Simulation summary

r2SCAN predicts that ordered Mg1.5Zn2.5Ga3 in Pmmn has a plasma frequency of 5.65 eV, a √⟨v_F²⟩ of 8.99 ×10⁵ m/s, a λ × ρ0 of 15.0 ×10⁻¹⁶ Ω m², a minimum unscreened plasma frequency of 4.95 eV, a maximum plasma frequency of 6.76 eV and an electrical resistivity times electron mean free path (ρ·λ) for transport along the best axis of 11.2 ×10⁻¹⁶ Ω m². r²SCAN+U gives Li4V2(HPO4)3(PO4) in P1 a plasma frequency of 0.27 eV, a √⟨v_F²⟩ of 0.29 ×10⁵ m/s, a λ × ρ0 of 218 ×10⁻¹⁶ Ω m², a minimum unscreened plasma frequency of 0.17 eV, a maximum plasma frequency of 0.37 eV and an electrical resistivity times electron mean free path (ρ·λ) for transport along the best axis of 132 ×10⁻¹⁶ Ω m².